{"compound": "the reaction Ir(EtCp)(cod)* → Ir(cyclo[C(CHCH3)CHCHCHCH])(cod)* + H* on Ir(211) precovered with 5.5 H per nm²", "system": "1.82 nm² cell, cod: 1,5-cyclooctadiene", "method": "RPBE//rev-vdW-DF2", "remark": "the clean surface was searched harder than the layer", "energy of the transition state less that on the clean surface, both relative to the gas [eV]": 1.48}
{"compound": "reaction Ru(cymene)(tmm)* → Ru(cymene)* + tmm* on Ru(0001) precovered with 7.5 O per nm²", "system": "1.59 nm² cell, cymene: p-cymene, tmm: trimethylenemethane", "method": "optB88-vdW//rev-vdW-DF2", "remark": "the same calculation in rev-vdW-DF2 missed its lab check on clean surfaces' barriers; the clean surface's value is doubtful; only an estimate, as no saddle converged; it binds differently on the clean surface", "energy of the transition state less that on the clean surface, both relative to the gas [eV]": -1.13}